crystal & symmetry & case & method & remark & result \\
\hline
TS2 of the aqueous MoO2(OH)-OMoO2OH + F⁻ reaction (Mo–O cleavage, cluster model of MoO3) & - & 2 further explicit waters, etchant at 1 mol/L, a path on which the metal first binds the new group; at this point: Mo-O breaks and H transfer & ωB97M-V/SMD//B3LYP-D4 & - & Mo-O WBO (bond to leaving group) 0.12; charge of the central Mo in Knizia's intrinsic atomic orbital scheme 1.91 e; IAO partial charge of the leaving oxygen atom -0.73 e \\
HBr* → Br* + H* on Si-terminated tetragonal MoSi2(112) with 6.5 Br/nm² precoverage & - & slab area 1.24 × 10⁻¹⁴ cm² per cell & rev-vdW-DF2 & the layer has a lower arrangement that the search missed; the surface itself rearranges & Br-H separation at the saddle point for the dissociating bond 1.67 Å; abs(ν_imag) at the TS, rigid slab 563 cm⁻¹; Bader charge on the adsorbate in the transition state (net) -0.25 e; ΔE_ZPE‡ for the forward reaction -0.09 eV \\
amorphous GeO2 & - & one N2 molecule, at one cell's bottleneck, in a ring of 8 Ge and 8 O atoms, centred 2.1 Å from the nearest atom of the undisturbed glass, closest contact N to O 2.56 Å, at the transition state & r2SCAN+rVV10 & a learned potential made the glass; the top is approximate, as no saddle converged & ω_harm of the guest (highest mode, fixed host) 2500 cm⁻¹; harmonic vibrational frequency of the guest's 2nd highest mode with the glass atoms frozen 250 cm⁻¹; guest harm. vib. freq. (3rd highest, glass fixed) 210 cm⁻¹; harmonic vibrational frequency of the guest's 4th highest mode with the glass atoms frozen 200 cm⁻¹; harmonic vibrational frequency of the guest's 5th highest mode with the glass atoms frozen 170 cm⁻¹ \\
the aqueous cleavage of the Si-N bond of Si(NH2)3-NHSi(CH3)3 (a cluster model of SiCN) by water (helped by H3PO4) & - & 3 further explicit waters, etchant at 1 mol/L, an alternative to the lowest path found, associative path & LC-ωPBE-D3(BJ)/SMD//B3LYP-D4 & this method missed its lab check; rough, as a constrained structure stands in for a saddle; ωB97M-V's Si-N barriers are far below those from measured etch rates & activation free energy at 25 °C (largest rise from the reactants or any earlier minimum) 51.2 kJ mol⁻¹ \\
amorphous In-Zn oxide (In:Zn = 1:2) & - & O atom (bonded to 2 In and 2 Zn at 2.02 to 2.33 Å), defect-free, quenched sample 3 & r²SCAN & such values missed their lab check; a learned potential made the glass & ¹⁷O quadrupole coupling constant (C_Q) 1.58 MHz; η (EFG) 0.66 \\
regular Si-Si bond with added H and F near the interface of SiO2 on Si(001) (model 3) & - & d_int = 1.6 Å (in Si, from interface #1) & HISS & one site in one model; the passivant doesn't stay bonded at the defect; the defect moves or rebonds away from this site; not checked against measurements & energy released on binding free H and F atoms, with the system held at charge +2 throughout 6.99 eV \\
niobium phosphide & I4_1md, tetragonal & unsupported (112) film with a thickness of 1.75 nm, made, 16 atomic planes, top and bottom surfaces differ, upper one terminated by Nb & RPBE on rescaled r2SCAN geometries & not checked against measurements & formation energy per atom relative to the parent bulk crystal at 0 K 0.217 eV per atom; (E − E_bulk)/A at 0 K (A the nominal surface area) 1.87 J/m^2 \\
glassy InGaZnO4 & - & O atom (bonded to 1 In, 2 Ga and 1 Zn; 3.33 Å from the defect) at an O vacancy with one H 4.2 Å away (charge -1; as H on metal; the missing O was bonded to 2 In, 1 Ga and 1 Zn; the metals nearest to the vacant site are In at 1.6 Å, In at 2.0 Å, Zn at 2.2 Å, Ga at 3.3 Å and Ga at 3.4 Å) & r²SCAN & such values missed their lab check; a learned potential made the glass; metals trap two of the electrons, and in HSE06 such forms are almost never as stable as charge +1 & ¹⁷O quadrupole coupling constant (C_Q) 3.14 MHz; η (EFG) 0.70 \\
Ag atom inserted into amorphous In2O3 & - & total charge +2, sample mean over the set of cells & r²SCAN & a learned potential made the glass & Bader charge of silver (Ag) at the beginning of the diffusion hop 0.86 e; total spin moment at the initial state (IS) of the hop 1 Bohr magnetons; Ag nearest-neighbor distance before migration 2.14 Å; strain energy of the glass in the initial state of migration 2.46 eV \\
reaction Ir(MeCp)(cod)* + H* → Ir(cod)* + MeCpH* on Ir(100) & - & MeCpH: 1-methylcyclopentadiene, cod: 1,5-cyclooctadiene & harmonic transition-state theory on RPBE//rev-vdW-DF2 & the path may rise further; only an estimate, as no saddle converged & log₁₀(k_1/s⁻¹), forward step, per site with θ = 1 for each adsorbed reactant, T = 200 °C 10.2; log₁₀(k_1/s⁻¹), forward step, per site with θ = 1 for each adsorbed reactant, T = 300 °C 10.5; log₁₀(k_1/s⁻¹), forward step, per site with θ = 1 for each adsorbed reactant, T = 400 °C 10.6; log10 of the site-normalized backward rate constant in s⁻¹ at unit coverages, 300 °C -11.2 \\
Mn on free-standing pristine 1L 1H-WSe2 under +2% biaxial strain (tensile) & - & in its adsorbed configuration & r2SCAN+rVV10 & - & atoms-in-molecules (AIM) charge on Mn 0.70 e; d_min(Mn–Se) 2.64 Å; d_min(Mn–W) 3.30 Å \\
sapphire (aluminium oxide) & - & Ta-on-Al substitution (TaAl), charge +1, spin 1/2, about C1 symmetry, nucleus: Al with 6 O at 1.84 to 1.98 Å, 3.29 Å from the atom with the most spin & r2SCAN on HSE06 geometries & the isotropic part lacks core polarization & a_iso(²⁷Al) 23.4 MHz; axial part b of the aluminum-27 hyperfine interaction (A∥ = A_iso + 2b) 1.35 MHz \\
clean monoclinic ZrO2(-111) slab & - & F atom (bonded to C, and to Zr of the surface) of intact adsorbed CF4, adsorbate coverage of 0.75 per nm² & r2SCAN on r2SCAN+rVV10 geometries & - & net Bader charge of the fluorine atom in the ground state -0.67 e; Bader atomic charge q(F) in the core-hole final state, hole charge counted 0.05 e; change in adsorbate Bader electron population from the ground state to the core-hole state (overestimates electron transfer) 0.06 \\
β-Ga2O3 & C2/m & Ti on Ga's site next to Zn on Ga's site, in its lowest form at each charge & DD-r2SCAN & the supercell may bias an open shell's anisotropy; not checked against measurements & change in formation energy per unit tensile biaxial strain in the (001) plane for charge state +1 with the Fermi level at the valence band maximum -105 meV/%; formation energy strain slope, uniaxial tension ∥ [100], q = +1, E_F − E_VBM = 0 -49 meV/% \\
amorphous Ga-Zn mixed oxide with a molar Ga-to-Zn ratio of 1:2 & - & O atom (bonded to 4 Zn; 2.66 Å from the defect) at interstitial H (charge -1; as H on metal; nearest metals Zn at 1.6 Å, Zn at 1.7 Å, Zn at 2.3 Å, Zn at 2.5 Å and Ga at 2.9 Å) & r²SCAN & such values missed their lab check; a learned potential made the glass; usually not the lowest form at this charge & ¹⁷O quadrupole coupling constant (C_Q) 3.20 MHz; η (EFG) 0.75 \\
Mo(CH2CHCH2)4* + H* → Mo(CH2CHCH2)3* + CH3CHCH2* on Mo(110) (11.4 H/nm² precoverage) & - & slab area 1.75 × 10⁻¹⁴ cm² per cell & rev-vdW-DF2 & the barrier may be too high, as the path starts above the reactants' lowest state; an earlier saddle may be higher & Mo-C separation at the saddle point for the dissociating bond 3.31 Å; forming C-H bond distance at the TS 1.51 Å; abs(ν_imag) at the TS, rigid slab 1054 cm⁻¹; Bader charge on the adsorbate in the transition state (net) -1.31 e; ΔE_ZPE‡ for the forward reaction 0.05 eV \\